DFT results

Q: What does LDA give for the (100) surface of Nb3Ge2 [P4/mbm] (13.6 Å film) (remark: doubtful: it includes the strain energy of another functional's geometry)?
A: The surface energy is 2.4 J m-2.

Q: What does PBEsol give for a Fe dopant on a Co site in HfIrCoIn [F-43m] (1 of 8 replaced)?
A: The ΔE_sub is 0.3 eV.

Q: What does HSE06 give for Co substituting for Ta in LaTaO4 [Cmc21] (1 in 4)?
A: The cell parameter a is 3.903 Å, the cell parameter along the b axis is 14.61 Å, the unit cell dimension c is 5.562 Å, the mean distance between the dopant and its 6 nearest neighbours is 1.876 Å and the per-atom volume change ΔV/V0 is -3.579 %.

Q: What does HSE06 give for KCdAs (100) [P4/nmm] (11.3-Å-thick slab)?
A: The theoretical electronic band gap is 0.8 eV.

Q: What does HSE06 give for LaNiSi2 (11-20) [R-3m] (3.9-Å-thick slab)?
A: The theoretical electronic band gap is 0.0 eV.

Task: estimate the HSE12 result for silver antimony disulfide (001) [P2/c] (10.8-Å-thick slab).
Answer: E_vac − E_CBM 3.7 eV

Task: estimate the HSE06 result for sodium triniobate [Ibam].
Answer: theoretical largest energy gap near the Fermi level 3.786 eV and theoretical gap between the highest occupied and lowest unoccupied levels 3.786 eV

Q: What does MACE-MPA-0 (machine-learned potential) give for the (11-20) surface of SrPuO4 [R-3m] (7.8 Å film)?
A: The surface energy is 0.6 J m-2.

Task: estimate the r2SCAN result for Ta2Nb2Ir5 [Immm].
Answer: volume 16 Å3/atom

Task: estimate the r2SCAN+D3(BJ) result for a Bi dopant on a Se site (site 4 of 4) in In3GaTe2Se2 [P3m1] (1 of 12 replaced) (remark: doubtful: the moment doesn't fit the electron count, so bands are partly filled on this k-mesh).
Answer: total spin moment ms of the cell 0.547 μ_B and maximum site-projected spin moment 0.086 μ_B

Q: What does HSE06 give for thallic fluoride (010) [Pnma] (7.1-Å-thick slab)?
A: The E_vac − E_CBM is 7.2 eV.

Task: estimate the r2SCAN result for HfFePd6 [P63/mmc].
Answer: DOS within ~0.4 eV of EF 0.448 states/eV per atom, near-EF spin polarization -23.83 % and maximum site-projected spin moment 3.666 μ_B